Computed values

DFT-HSE06 gives ReOF4 (space group C2/c) a max. atomic spin moment ms of 0.458 Bohr magnetons.

mBJ predicts that Hf2BiNaO6 (space group C2/m) has an electron effective mass m* of 2.44 m0.